DFT results

Compound, Space group, System, Functional, Result
La₃Ca₂Ge₃, #193, (11-20) facet, r²SCAN, work function φ 2.7 eV
AlScF₆, #225, -, r²SCAN, ρ_calc 2.78 g/cm^3; energy relative to competing phases -2 meV atom⁻¹; cohesion energy 5.68 eV per atom
triclinic TaBiO₄, -, -, r²SCAN, magnetic moment 0.0 μB/atom
Cs2GeTe3O12, R-3m, -, "the study of doping limits (r2SCAN, against HSE06's band edges)", p-type doping limit relative to the valence band maximum 1.99 eV
AgCsPSe₃, #14, palladium atom occupying a silver lattice site, "r2SCAN+rVV10, against HSE06's band edges", "ionization energy of the deepest defect level, measured from the nearer band edge 0.94 eV; donor ionization energy 1.79 eV; depth of the impurity acceptor level above the top of the valence band 1.47 eV"
Be₃Mo₂B₂, #65, (151) facet, r²SCAN, surface energy γ 2.0 J/m2
ruarsite (RuAsS), #14, "neutral vacancy on the sulfur sublattice, S-rich chemical potentials", r2SCAN+rVV10, formation energy E_f 4.5 eV
Al₂Co₃B₂, #65, (111) facet, r²SCAN, surface energy γ 1.8 J/m2